First-principles data

crystal; space group; system; theory; remark; result
Al2NP; Pmc21; (110) surface, 12.0 Å film; HLE17; -; ionization potential 6.44 eV
Sc2In3; P4/m; (100) surface, 17.7 Å film; DFT-LDA; -; theoretical bandgap energy 0.00 eV
tetragonal Ir2Co3; No. 139; (110) facet, 7.5 Å thick; PET-OMat-S (machine-learned potential); -; surface energy 2.62 J/m²
rhombohedral Lu3Pd4; No. 148; -; HSE06 hybrid DFT; -; electronic density of states near the Fermi level (within about 0.4 eV) 0.370 states/eV per atom
GaCl; C2/m; sheet, 1 layer; DFT-LDA; -; ionization potential 4.89 eV
orthorhombic TiPt4; No. 74; (001) facet, 14.0 Å thick; HSE06 hybrid DFT; doubtful: it includes the strain energy of another functional's geometry; surface energy 1.90 J/m²
tetragonal NbIr; No. 123; Mn_Nb center, 1 in every 16 substituted; DFT (PBEsol); -; electronic density of states near the Fermi level (within about 0.4 eV) 0.771 states/eV per atom
rhombohedral NaZr2AsTe2; No. 166; (11-20) facet, 4.0 Å thick; HSE06 hybrid DFT; doubtful: this k-mesh is coarse for a metal; electron affinity (EA) 3.96 eV
orthorhombic Ba3Cu2O5; No. 71; (010) facet, 4.0 Å thick; HSE12s+SOC; -; theoretical minimum direct energy gap 0.554 eV
Li2Cu2TeO6; C2/m; neutral Cu-on-Li antisite, 33-atom cell, from the pure elements; optPBE-vdW; doubtful: it includes the strain energy of another functional's geometry; defect formation enthalpy ΔHf 3.46 eV
PbSnTeS; Pmmm; -; SCAN; doubtful: it includes the strain energy of another functional's geometry; formation energy from the elements -0.30 eV per atom
SC16 GaAs; No. 205; Se_As center, 1 in every 16 substituted; r2SCAN meta-GGA; -; substitution energy E_sub 0.18 eV
orthorhombic Rb2CdO2; No. 60; (010) facet, 9.5 Å thick; r2SCAN meta-GGA; -; ionization potential 3.05 eV
CrPd6Zn; Pmmm; Pt substituting for Pd (next to 2 Cr, 8 Pd and 2 Zn), 1 in 24; PBEsol+DMFT; -; "maximum long-time d-shell magnetic moment in the paramagnetic phase 4.082 Bohr magnetons; largest instantaneous d-shell magnetic moment 4.212 Bohr magnetons"
Ti2IrAl3; P63/mmc; neutral Ti vacancy, 36-atom cell; r2SCAN meta-GGA; -; "mean radial displacement of the defect's first coordination shell (positive outward) 0.017 angstrom; maximum host-atom displacement Δr_max 0.128 angstrom"
tetragonal TlHBr2; No. 140; (100) facet, 11.0 Å thick; r2SCAN meta-GGA; -; electron affinity (EA) 3.32 eV
TaRuSi; Pnma; (010) surface, 3.8 Å film; r²SCAN+SOC; doubtful: it includes the strain energy of another functional's geometry; surface energy 2.70 J/m²
V5Ga3; I-4m2; -; PET-OMAD-S (machine-learned potential); -; "arithmetic mean of the Voigt and Reuss shear moduli 33.98 GPa; Hill Young's modulus EH 95.03 GPa; single-crystal elastic constant C11 172.5 GPa; single-crystal elastic constant C12 169.9 GPa; single-crystal elastic constant C13 126.3 GPa; single-crystal elastic constant C33 212.1 GPa"
NbMo2Se4Te2; -; ultrathin sheet; r2SCAN meta-GGA; -; workfunction 5.27 eV
rhombohedral Sc4Ag2ZnGa; No. 166; (11-20) facet, 9.5 Å thick; HSE06 hybrid DFT; doubtful: it includes the strain energy of another functional's geometry; surface energy 1.33 J/m²
hexagonal Ag5Al; No. 189; (10-10) facet, 4.3 Å thick; HSE06 hybrid DFT; doubtful; workfunction 4.14 eV
tetragonal SnGeSe4; No. 112; (101) facet, 10.1 Å thick; r2SCAN meta-GGA; -; electron affinity (EA) 4.53 eV
tetragonal MgSc2Zn; No. 99; (110) facet, 4.4 Å thick; HSE06 hybrid DFT; -; electronic density of states near the Fermi level (within about 0.2 eV) 0.706 states/eV per atom
hexagonal BaIrO3; No. 186; -; mBEEF; doubtful: it includes the strain energy of another functional's geometry; formation energy from the elements -1.80 eV per atom
Fe4Pt3Ni5; Amm2; -; PBEsol+DMFT; -; "maximum long-time d-shell magnetic moment in the paramagnetic phase 2.637 Bohr magnetons; largest instantaneous d-shell magnetic moment 2.841 Bohr magnetons"
orthorhombic BaSn2Te3; No. 26; Sn_Te (q = 0) center (next to 2 Ba and 4 Sn), 24-atom supercell; DFT (PBEsol); -; theoretical HOMO-LUMO gap 0.000 eV
tetragonal TaTi2NbAl4; No. 139; -; DFT (PBEsol); -; formation energy from the elements -0.33 eV per atom
tetragonal Cs3CdBr5; No. 140; V_Cs (q = 0) center (10-fold site), 36-atom simulation cell, with respect to the elemental phases; DFT (PBEsol); -; defect formation enthalpy ΔHf 4.74 eV
Mo3N2; R-3m; O substituting for N, 1 in 14; r2SCAN meta-GGA; -; substitution energy E_sub -1.09 eV
rhombohedral FeZnSn2O6; No. 146; -; vdW-DF-cx+U; -; "electronic density of states near the Fermi level (within about 0.4 eV) 0.284 states/eV per atom; spin polarization around the Fermi energy -94.43 %; maximum local spin moment 3.844 Bohr magnetons"
orthorhombic MgZn2NiO4; No. 65; -; DFT-LDA; doubtful: it includes the strain energy of another functional's geometry; mixing enthalpy with respect to Cmmm Mg3NiO4 and Cmmm Zn3NiO4 0.751 meV atom⁻¹
monoclinic Ca2MnBr6; No. 12; -; SCAN; -; net magnetization 0.56 μ_B/atom